Calculated properties

crystal	theory	remark	bond dissociation energy at 0 K [eV]
SiHF2 + Br channel of gas-phase SiHF2Br dissociation	ωB97M-V//ωB97X-D3(BJ)	not checked against measurements	4.21
CoF + H channel of gas-phase CoHF dissociation	ωB97M-V//ωB97X-D3(BJ)	not checked against measurements; a ground state's spin is unsure; spin-contaminated	2.88
gas-phase dissociation GeH(NMe2) → GeH + NMe2	B2GP-PLYP-D3(BJ)//ωB97X-D3(BJ)	not checked against measurements	3.40
gas-phase dissociation TeMeCl → TeCl + CH3	r2SCAN-D4//ωB97X-D3(BJ)	not checked against measurements	2.04